Computed values

crystal, space group, system, method, remark, result
N3≡Si• + CH3 near the polar-face Si3N4/GaN interface, -, depth 1.0 Å in a-Si3N4 from interface 2 with the N face (000-1) of GaN, r²SCAN, one site in one model; shallow levels aren't counted; a lower structure may be missing, stable charge state across the GaN band gap 0.00 e
adsorbate-free Ge(100) with buckled Ge-Ge dimers in a p(2×2) arrangement, -, "Cl atom (in Cl3Si; bonded to Si; one of 3 alike) of the adsorbed product of the step SiCl3* → SiCl2* + Cl* (earlier: Si2Cl6 dissociates at its bond to SiCl3; SiCl3 = trichlorosilyl), adsorbate coverage of 0.78 per nm²", HSE06 ΔSCF on r2SCAN+rVV10 geometries, not checked against measurements; the product may have lower forms, Cl 2p3/2 binding energy shift relative to Cl bonded to Si in gas-phase Si2Cl6 -2.08 eV
unsupported 5-cation-layer ZrO2 (-111) slab cleaved from the monoclinic P21/c phase, -, "4 HF(ads) per side per cell, cell area 44 Å²", r2SCAN+rVV10, not checked against measurements, surface stress f along the 6.76 Å cell axis (f > 0 for tension) -0.36 N/m; in-plane surface stress normal to the 6.76 Å lattice vector (positive = tensile) -0.57 N/m; absolute shear surface stress along the 6.76 Å lattice vector 0.22 N/m
hexagonal Al3Ir, P63/mmc, "isolated [10-10] wire in vacuum, 0.92 nm in diameter,, modeled as a periodic Al24Ir8 cell of 32 atoms", r²SCAN, this method missed its lab check on elements' work functions; partly reconstructed from the ideal cut, work function 4.31 eV
Ru(CH3C(CH)C(CH2)CH3) adsorbed on Ru/Si-terminated CsCl-type RuSi(110) precovered with 14.4 Si per nm², -, 0.97 nm² of surface per periodic cell, rev-vdW-DF2, this method missed its lab check on clean surfaces; the surface itself rearranges; an adsorbed state may be short-lived, "energy of formation from Ru(s), CH4(g) and H2(g) 4.56 eV"
single gas-phase pair of neutral Lu and Pb atoms, -, "b = 0 trajectory on the lowest electronic state found, as a function of relative translational energy", scalar-relativistic MP2, not checked against measurements, r_min at 300 eV 1.020 angstrom
amorphous In-Ga oxide (In:Ga = 3:1), -, "O atom (bonded to 3 In and 1 Ga; 3.99 Å from the defect) at an O vacancy holding one H (charge +1; as H on metal; the missing O was bonded to 3 In and 1 Ga; nearest metals Ga at 2.0 Å, In at 2.1 Å, In at 2.2 Å, In at 2.4 Å and In at 3.6 Å)", HSE06 on r2SCAN geometries, such values missed their lab check; a learned potential made the glass, C_Q(¹⁷O) 2.26 MHz
amorphous In-Zn oxide (In:Zn = 1:2), -, "Zn atom (bonded to 4 O at 1.94 to 2.02 Å), defect-free, quenched sample 5", LAK on r2SCAN geometries, such values missed their lab check; a learned potential made the glass, ⁶⁷Zn quadrupolar coupling constant C_Q -13.7 MHz
the transition state for diffusion of F into the Al-terminated RuAl(100) surface, -, "the most weakly bound atom of an adsorbed layer of 9.8 F atoms/nm² (7 per cell), with the others left on the surface, between its most stable site on the surface and that up to 2.15 Å deep", rev-vdW-DF2, "rough, as the saddle is mainly a motion of other atoms; the saddle leads to a state with another adatom moved", "F local-mode frequency, lower of two normal to the migration path, host frozen 222 cm-1; frequency ν of the stiffer of the two F vibrations perpendicular to the diffusion path, host held fixed 528 cm-1"
cubic Y2O3, Ia-3, "F–F defect pair (FO–FO), charge -1, spin 1/2, about C1 symmetry, nucleus: Y with 6 O at 2.25 to 2.37 Å, 3.65 Å from the atom with the most spin", DD-PBE0 on HSE06 geometries, "hardly checked against measurements for such a metal; the orbital term is left out, and may be large; the isotropic part lacks core polarization", isotropic hyperfine constant a of yttrium-89 -18.9 MHz; ⁸⁹Y uniaxial hyperfine constant (A∥ − a_iso)/2 -3.09 MHz
Co(0001) (clean surface), -, "S atom (bonded to 3 Co of the surface) of reacted COS (split into CO (on Co) and S (on Co)), adsorbate coverage of 1.19 per nm²", r2SCAN+rVV10, other products may be lower, smallest r(S–Co) to a substrate atom 2.18 angstrom; d_max(S–Co_surf) 2.22 angstrom; z − z(top heavy atom of the adsorbate-free surface) 1.7 angstrom
N diffusion in bulk fcc Ir, -, -, RPBE, the same calculation in r2SCAN missed its lab check, "activation enthalpy of diffusion, including any defect formation enthalpy 2.01 eV"
α-Al2O3, R-3c, "Cl on O's site next to Ge on Al's site, in its lowest form at each charge", HSE, the supercell may bias an open shell's anisotropy; not checked against measurements, "∂E^f/∂ε_biax, (001) plane, tensile ε > 0, q = -1, EF = VBM -816 meV/%; minimum ∂E_form/∂ε over orientations, uniaxial tension along [100] with lateral relaxation, charge state -1, Fermi level at Ev -321 meV/%; maximum strain derivative of the defect formation energy over orientations, uniaxial tension along [100], charge state -1, Fermi level at the VBM -249 meV/%"
AlAs, F-43m, "in shear on (110) along [1-10], other stresses relaxed", r²SCAN, -, separation of the aluminum–arsenic neighbours most extended by the load when sheared to 0% strain 2.457 angstrom; separation of the aluminum–arsenic neighbours most extended by the load when sheared to 1.4% strain 2.458 angstrom; separation of the aluminum–arsenic neighbours most extended by the load when sheared to 3.5% strain 2.458 angstrom; separation of the aluminum–arsenic neighbours most extended by the load when sheared to 7% strain 2.459 angstrom; separation of the aluminum–arsenic neighbours most extended by the load when sheared to 10.5% strain 2.461 angstrom; separation of the aluminum–arsenic neighbours most extended by the load when sheared to 14% strain 2.464 angstrom
β-Si3N4(10-10) with 4.5 NH2 and 4.5 NH per nm², -, "Hf atom (bonded to 4 N, and to 2 N of the surface) of intact adsorbed Hf(NMe2)4, coverage 0.76 per nm²", r2SCAN+rVV10, -, shortest Hf–N bond length 2.08 angstrom; longest Hf-N bond distance 2.18 angstrom; adsorbate–surface Hf–N bond length 2.40 angstrom; z − z(top heavy atom of the adsorbate-free surface) 1.8 angstrom
a-ZrF4, -, "reaction Zr(TMEDA)* + 4 F* → Zr vacancy + ZrF4(TMEDA)(g) (TMEDA = tetramethylethylenediamine) at a top Zr atom (originally bonded to 6 F), simulation cell with a 1.39 nm² cross-section parallel to the surface", HSE06-D3(BJ)//r2SCAN+rVV10, not checked against measurements; one site of one small amorphous model, desorption energy (E_des) of the etch product 3.24 eV
W_Ti defect 1.0 Å beneath the Si-terminated (111) surface of C54-TiSi2, -, "shortest axis a, longest axis c", rev-vdW-DF2, the clean surface is partly reconstructed, shortest d(W–Ti) 3.13 angstrom
gaseous La(CF3)2, -, name: bis(trifluoromethyl)lanthanum, binary-encounter-Bethe (BEB) theory on G0W0 levels//ωB97X-D3(BJ), not checked against measurements, 8 eV total electron ionisation (EI) cross-section 0.673 Å²; 10 eV total electron ionisation (EI) cross-section 1.26 Å²; 12 eV total electron ionisation (EI) cross-section 1.91 Å²; 15 eV total electron ionisation (EI) cross-section 2.84 Å²; 20 eV total electron ionisation (EI) cross-section 5.15 Å²; 30 eV total electron ionisation (EI) cross-section 9.46 Å²
CuAu-I ordered In0.5Ga0.5As, P-4m2, "Pd incorporated on the Ga sublattice (PdGa), net spin moment: 1 μB for charge 0, 0 μB for charge -1", r²SCAN, one charge would lose its carrier to a band; such values missed their lab check, "effective phonon energy ħΩ in charge state 0, along the 0/-1 configuration coordinate 8 meV; lattice relaxation energy in charge state -1, starting from the relaxed structure of charge state 0 0.10 eV; Huang–Rhys factor in charge state -1, starting from the geometry of charge state 0 11; effective phonon energy ħΩ in charge state -1, along the 0/-1 configuration coordinate 8 meV"
CdTe, -, "Re incorporated on the Cd sublattice (ReCd), net spin moment: 1 μB for charge +2, 0 μB for charge +1", HISS + one-dimensional multiphonon theory with HSE06 coupling, "other routes probably dominate; such values missed their lab check badly, and real capture can be far faster", "hole-capture cross section of the +1 charge state at room temperature, direct multiphonon process 9.6e-22 cm²"
unmodified nickel (111), -, "ordered monolayer of the thiol C18H38S (R-SH → RS* + ½ H2, R = octadecyl)", r2SCAN+rVV10 on rev-vdW-DF2 geometries, this kind of calculation missed its lab check, "most favourable monolayer density in terms of energy per molecule (of 3.85, 4.81 and 5.5) 5.50 molecules/nm²"
N on O's site near the interface of amorphous HfO2 on amorphous InGaZn4O7, -, "6.5 Å into the amorphous InGaZn4O7 from interface 2, at a site bonded to 1 Ga + 1 In + 2 Zn", HSE, one site in one model; includes a wider rearrangement of the stack; not converged with the cell's size; this method missed its lab check, effective correlation energy U_eff at charge state +1 -0.42 eV; effective correlation energy U_eff at charge state 0 -0.24 eV
zinc-blende SiC, -, "Mg incorporated on the Si sublattice (MgSi), net spin moment: 3 μB for charge +1, 2 μB for charge 0", HSE, "such barriers missed their lab check, and real ones can be far lower", "non-radiative electron-capture barrier by Marcus theory, starting from charge state +1 1.54 eV; hole capture barrier from Marcus theory (initial charge state 0) 0.02 eV"
amorphous In-Ga-Zn oxide (In:Ga:Zn = 2:1:1), -, "Zn atom (neighbours O at 1.94, 1.97, 2.01 and 2.17 Å; H at 1.85 Å; nearest metal Zn at 2.91 Å; 1.85 Å from the defect) at an O vacancy with one H 2.6 Å away (charge -1; as H on metal; the missing O was bonded to 1 In, 1 Ga and 2 Zn; the metals nearest to the vacant site are Ga at 1.6 Å, In at 1.7 Å, Zn at 2.2 Å, Zn at 2.3 Å and Zn at 3.6 Å)", LAK ΔSCF on r2SCAN geometries, "not checked against measurements; a learned potential made the glass; metals trap two of the electrons, and in HSE06 such forms are almost never as stable as charge +1; without the cell's charged background, about 0.2 eV higher per unit of positive charge", Zn 2p core-level shift (CLS) from the mean Zn binding energy in the pristine film -0.24 eV
Ta(NtBu)(NEt2)3 adsorbed on bare hexagonal La2O3(0001), -, associative (non-dissociative) adsorption at 0.62 nm⁻², RPBE-D3//r2SCAN+rVV10, not checked against measurements, adsorption energy (negative if bound) -1.12 eV
manganese adatom on copper (110), -, -, RPBE, the same calculation in r2SCAN+rVV10 missed its lab check on metal adatoms, energy of adsorption from the free atom (negative for stable adsorption) -2.437 eV
monoclinic InGaZnO4, P2/m, "F–Mg defect pair (F_{i}–Mg_{Zn}), ordered cation arrangement, net magnetization 2 μB (q = +1), 1 μB (q = 0), local-minimum rather than ground-state structure for q = 0", HSE, the same atoms are lower as another defect; the spin is unsure, offset ΔQ of the potential energy curve minima for charge states +1 and 0 3.62 amu^½ Å; maximum atomic displacement between charge states +1 and 0 0.22 angstrom
Hf(NH3)Cl4(ads) → HfCl4(ads) + NH3(ads) on mixed-terminated (Hf/N) HfN(100), -, -, RPBE//rev-vdW-DF2, this method puts whole depositions too far uphill, reaction energy for separately adsorbed reactants and products 0.19 eV
bare Mo(110), -, "Cl atom (bonded to 3 Mo of the surface; one of 4 alike) of reacted WCl6 (split into Cl2W (on Mo) and 4 × Cl (on Mo)), coverage 0.89 per nm²", r2SCAN ΔSCF on r2SCAN+rVV10 geometries, "its lab check passed, but had no case like this; other products may be lower", "Cl 2p3/2 core-level binding energy (CLBE, Fermi-level reference, aligned to one measured peak) 199.35 eV"
amorphous In-Ga-Zn oxide (In:Ga:Zn = 10:1:1), -, "O atom (bonded to 3 In and 1 Zn; 3.65 Å from the defect) at an O vacancy holding two H (charge +2; as one H on metal and a hydroxyl; the missing O was bonded to 2 In and 1 Ga; nearest metals Ga at 1.8 Å, In at 2.0 Å, In at 2.3 Å, In at 3.2 Å and In at 3.5 Å)", r²SCAN, such values missed their lab check; a learned potential made the glass, C_Q(¹⁷O) -3.22 MHz; EFG asymmetry parameter η 0.66
a single Bi adatom at a close-packed step of Pt(100), -, -, transition-state theory on PBEsol with r2SCAN+rVV10's prefactor, the same calculation in r2SCAN+rVV10 missed its lab check on barriers, "hopping rate per path along the step edge, at its foot, at 25 °C 5200 s⁻¹; hopping rate per path along the step edge, at its foot, at 100 °C 280000 s⁻¹; hopping rate per path along the step edge, at its foot, at 250 °C 2.6e+07 s⁻¹; hopping rate per path along the step edge, at its foot, at 400 °C 3.2e+08 s⁻¹"
BN, P63/mmc, "layered hexagonal structure, in tension along [10-10], other stresses relaxed", r2SCAN+rVV10, on a k-mesh that may miss the band edges, theoretical Eg at 12.5% strain in tension 4.16 eV; theoretical Eg at 15% strain in tension 4.17 eV; theoretical Eg at 17.5% strain in tension 4.01 eV; theoretical Eg at 20% strain in tension 3.40 eV; theoretical Eg at 22.5% strain in tension 2.80 eV